the reaction H2* → 2 H* on Al-terminated RuAl(100) precovered with 1.9 tmm per nm² (1.07 nm² cell, tmm: trimethylenemethane) was studied in r2SCAN+rVV10//rev-vdW-DF2 (remark: not checked against measurements), where its ΔE of reaction with adsorbates at infinite separation equals -0.16 eV.

the reaction Ta(N(CH3)2)3(NH)* → Ta(N(CH3)2)2(NH)* + N(CH3)2* on N-terminated ε-TaN(10-11) was studied in rev-vdW-DF2 (remark: this method puts whole depositions too far uphill), where its ΔE of reaction with adsorbates at infinite separation equals -0.90 eV.

Within r2SCAN+rVV10//rev-vdW-DF2, the elementary step CH3C* + * → CH3* + C* on Mo(111) (remark: not checked against measurements) is found to have a ΔE of reaction with adsorbates at infinite separation of -0.03 eV.

the reaction CO* → C* + O* on Si-terminated hexagonal MoSi2(10-11) was studied in r2SCAN+rVV10//rev-vdW-DF2 (remark: not checked against measurements), where its ΔE of reaction with adsorbates at infinite separation equals -1.03 eV.

The reaction O-H* + Hf(NEtMe)4 → O-Hf(NEtMe)3* + HNEtMe (Hf(NEtMe)4 = tetrakis(ethylmethylamido)hafnium) at a full inhibitor layer of acetic acid (bound by AcOH + OH* → C2H3O2* + H2O; 6.7 per nm²), less one molecule per cell, on amorphous HfO2 with 6.7 OH per nm² (1.19 nm² cell) was studied in HSE06-D3(BJ)//r2SCAN+rVV10 (remark: not checked against measurements; a surface atom is drawn up, over an unknown barrier; one patch of a glass that a learned potential made; the separated products may be too high), where its ΔE_rxn (separated reactants → separated products) equals -0.82 eV.

Within RPBE//r2SCAN+rVV10, the reaction MoO2Cl* → MoO2* + Cl* (further dissociation; following MoO2Cl2 → MoO2Cl* + Cl*; the grafted Mo is bonded to two O of the surface) on bare (10-10)-oriented wurtzite ZnO substrate (lateral cell area of 1.34 nm²) (remark: not checked against measurements) is found to have an energy change of the reaction of -0.18 eV and an energy of reaction to the product, lowest-energy site found of -0.57 eV.

the reaction CoCp(CO)* → Co(CO)* + (Cp)* on Co(0001) was studied in RPBE//rev-vdW-DF2 (remark: this method puts whole depositions too far uphill), where its ΔE of reaction with adsorbates at infinite separation equals 0.93 eV.

Within HSE06-D3(BJ)//r2SCAN+rVV10 with a ωB97M-V cluster correction, the etch step H(g) → H (on its neighbour Si), with the surface's Si-Si parted (the first reaction of H• near the Ge-Si back bond of (*Si)2(*SiH)GeH; Ge in place of the reacting Si atom) on (2×1) Si(100) with H on every dimer atom, one each (A = 1.18 nm² per surface cell) (remark: not checked against measurements) is found to have a reaction energy referenced to the separated reactants of -0.97 eV.

the elementary step CH4* → CH3* + H* on CH3C-covered Ir(111) with 5.8 preadsorbed CH3C per nm² (lateral cell area: 1.03 nm²) was studied in rev-vdW-DF2 (remark: not checked against measurements), where its ΔE of reaction with adsorbates at infinite separation equals 0.16 eV.

Within RPBE//r2SCAN+rVV10, the reaction Sb (second layer) + Si (top layer) → Sb (top layer) + Si (second layer) (direct exchange between the top two layers; the two bonded atoms swap places directly, with no adatom or vacancy to help) on bare silicon (001) wafer surface, 2×1 reconstructed (lateral cell area of 2.36 nm²) (remark: not checked against measurements; a bare dimer is flat rather than buckled in some state) is found to have an energy change of the reaction of -1.13 eV.

The reaction C3H7ClSi* → C3H7* + ClSi* at a full inhibitor layer of trichloro(propyl)silane (bound by Si(nPr)Cl3 → SiC3H7Cl* + 2 Cl*; 1.3 per nm²) on pristine Ru(0001) (slab cell with a surface area of 1.57 nm²) was studied in r2SCAN+rVV10 (remark: this method missed its lab check on layers' densities and losses; the products may lie far above their lowest places), where its energy change of reaction, with the products still adsorbed equals 0.27 eV.

The reaction O-[C3H9Si]* + Ru(EtCp)(dmpd) → O-Ru(EtCp)* + [C3H9Si]dmpd (Ru(EtCp)(dmpd) = (2,4-dimethylpentadienyl)(ethylcyclopentadienyl)ruthenium) at a full inhibitor layer of (dimethylamino)trimethylsilane (bound by SiMe3(NMe2) + H* → SiC3H9* + C2H7N; 2.8 per nm²), less one molecule per cell, on OH-terminated amorphous SiO2 (4.1 OH nm⁻²) (slab cell with a surface area of 1.45 nm²) was studied in optB88-vdW//r2SCAN+rVV10 (remark: not checked against measurements; one patch of a glass that a learned potential made; the slab has a lower form), where its reaction energy with the products still adsorbed, referenced to the separated reactants equals 1.66 eV.

Within r2SCAN+rVV10, the etch step Cl2(g) → 2 Cl (each on 1 Ti) (Cl2 breaking its Cl-Cl bond) on TiN (100) surface, no adsorbates (A = 1.16 nm² per surface cell) (remark: not checked against measurements) is found to have a reaction energy referenced to the separated reactants of -5.49 eV.

the reaction Al(CH3CH(CH2)CH3)(acac)* → Al(CH3CH(CH2)CH3)* + acac* on Al-terminated θ-CuAl2(001) (acac: acetylacetonate) was studied in rev-vdW-DF2 (remark: this method puts whole depositions too far uphill; the surface itself rearranges), where its ΔE of reaction with adsorbates at infinite separation equals 0.56 eV.

The reaction Ru(tmm)(CO)3 → Ru(tmm)(CO)2* + CO (Ru(tmm)(CO)3 = tricarbonyl(trimethylenemethane)ruthenium) at a full inhibitor layer of (dimethylamino)trimethylsilane (bound by SiMe3(NMe2) + H* → SiC3H9* + C2H7N; 2.7 per nm²), less one molecule per cell, on amorphous WO3 slab with a surface OH density of 4.1 per nm², modeling the native oxide on tungsten (slab cell with a surface area of 1.46 nm²) was studied in optB88-vdW//r2SCAN+rVV10 (remark: not checked against measurements; one patch of a glass that a learned potential made), where its reaction energy with the products still adsorbed, referenced to the separated reactants equals 0.40 eV and its ΔE_rxn (separated reactants → separated products) equals 0.63 eV.

Within optB88-vdW//rev-vdW-DF2, the reaction of adsorbed Ti(CH3)Cl3 with adsorbed H to form adsorbed TiCl3 and adsorbed CH4 on the Si-terminated (111) surface of TiSi2 in the C54 structure (remark: this method puts whole depositions too far uphill) is found to have a ΔE of reaction with adsorbates at infinite separation of -0.50 eV.